Calculated properties

| formula | symmetry | functional | remark | alloy formation enthalpy from the Amm2 parent compounds SrPb3V2O8 and SrPb3Ti2O8 [meV/atom] |
|---|---|---|---|---|
| O8 Pb3 Sr1 Ti1 V1 | #38 | r²SCAN | doubtful: the cell and its end members may not have kept one structure | -0.261 |